First-principles data

Cl-terminated Si(001)-(2×1) under −1.5% biaxial strain, reaction GeH4(g) + Cl* → H* + GeH3Cl(g) (exchange with a surface group; the two bonds swap partners) at a surface Si atom, 2.29 nm² cell
functional: transition-state theory on ωB97M-V//r2SCAN+rVV10 with a CCSD(T) cluster correction
remark: not checked against measurements
log10 of the number of barrier crossings per second per free site from the gas at 1 Torr, 400 °C: -10.1
log10 of the number of barrier crossings per second per free site from the gas at 1 Torr, 600 °C: -7.1
log10 of the number of barrier crossings per second per free site from the gas at 1 Torr, 800 °C: -5.1
log10 of the number of barrier crossings per second per free site from the gas at 1 Torr, 1000 °C: -3.7

single-silanol-terminated (101) surface of α-cristobalite SiO₂ with a hydroxyl density of 4.9 nm⁻², etch step (*O)3SiF + H2S(g) → (*O)2SiF(SH) + *OH (H2S breaking the Si-O back bond), 1.63 nm² cell
functional: transition-state theory on rev-vdW-DF2//r2SCAN+rVV10
remark: r2SCAN+rVV10 missed its lab check on barriers
decadic logarithm of the barrier-crossing frequency per vacant site in s⁻¹ from the gas at 1 Torr and 25 °C: -21.6
decadic logarithm of the barrier-crossing frequency per vacant site in s⁻¹ from the gas at 1 Torr and 250 °C: -11.5
decadic logarithm of the barrier-crossing frequency per vacant site in s⁻¹ from the gas at 1 Torr and 600 °C: -6.0
base-10 logarithm of the first-order rate constant in s⁻¹ for reaction of the adsorbed reactant at 25 °C: -18.7
base-10 logarithm of the first-order rate constant in s⁻¹ for reaction of the adsorbed reactant at 250 °C: -5.7
base-10 logarithm of the first-order rate constant in s⁻¹ for reaction of the adsorbed reactant at 600 °C: 1.2

clean 2×1 Ge(001) with all top-layer sites occupied by silicon, reaction PH3(g) → PH2* + H* (dissociative adsorption) at the two atoms of one dimer (bare Si and bare Si), 2.56 nm² cell
functional: transition-state theory on RPBE//r2SCAN+rVV10
remark: r2SCAN+rVV10 missed its lab check on barriers
log10 of the number of barrier crossings per second per free site from the gas at 1 Torr, 500 °C: 2.2
log₁₀ of the first-order rate constant for reaction from the adsorbed state, in s⁻¹, at 300 °C: 7.6
log₁₀ of the first-order rate constant for reaction from the adsorbed state, in s⁻¹, at 400 °C: 8.3
log₁₀ of the first-order rate constant for reaction from the adsorbed state, in s⁻¹, at 500 °C: 8.9